PBEsol gives intermetallic NbMnGa [I4mm] an elastic constant C12 of 121.8 GPa, an elastic constant C13 of 158.8 GPa, an elastic constant C33 of 231.3 GPa, an elastic constant C44 of 41.61 GPa, a largest spin moment on one atom of 0.194 μB and a Poisson's ratio (Hill average) of 0.368.
LAK gives intermetallic ScNbRuIn [P4mm] (-0.8% axial strain in the [100] direction) a density of states within about 0.2 eV of the Fermi level of 0.722 states/eV per atom and a mean Fermi velocity of 2.557 10⁵ m/s.
GFN1-xTB (tight binding) gives Mo3 Nb1 S7 Se1 [P3m1] (remark: doubtful: it relaxed to a cell whose proportions differ from the given one's by over 8%) a density of states within about 0.4 eV of the Fermi level of 0.260 states/eV per atom.
PBEsol gives Ru2CoAl3 [Cmmm] a volume of 12.7 Å³ per atom.
r2SCAN-L predicts that the manganese sulfide MnS2 [Fmm2] (remark: doubtful: it includes the strain energy of another functional's geometry) has a formation energy of -0.55 eV per atom. Experimentally, MnS2 (hauserite, Pa-3) has a formation enthalpy of -0.7732 eV/atom (298.15 K).
r2SCAN gives PdPtBi2O8 [P2/m] (-0.5% biaxial strain in the (100) plane) (remark: doubtful: the cells may differ in a second way, such as a distortion that only some of them made, so their differences needn't come from the stated change) a density of states within about 0.4 eV of the Fermi level of 0.316 states/eV per atom.
HSE06 predicts that a two-dimensional structure of As1 O6 Sb1 U1 (biaxially strained in plane by +2%) (remark: doubtful) has an electron affinity of 3.27 eV.
PBEsol predicts that the manganese nickel germanide MnNiGe [P63/mmc] (spin spiral, turn angle 90°) has a mean distance to the nearest neighbour of 2.404 Å.
LDA predicts that the hafnium oxide Hf2O [P42/mnm] has a density of states within about 0.2 eV of the Fermi level of 0.417 states/eV per atom.
TM gives Bi2Te3-type In2Te3 [R-3m] (+6.75% shear strain between [1-100] and [11-20]) a density of states within about 0.2 eV of the Fermi level of 0.292 states/eV per atom.
vdW-DF-cx gives Ruddlesden-Popper Sr2SnO4 [I4/mmm] (at 1.5 GPa) a hole mass (harmonic mean over directions) of 1.335 m_e.
PBEsol predicts that MoCo7 [P-6m2] has a shear modulus (Hill average) of 129.2 GPa, a Young's modulus (Hill average) of 332.5 GPa, an elastic constant C11 of 436.4 GPa, an elastic constant C12 of 185.4 GPa, an elastic constant C13 of 149.4 GPa and an elastic constant C33 of 499.1 GPa.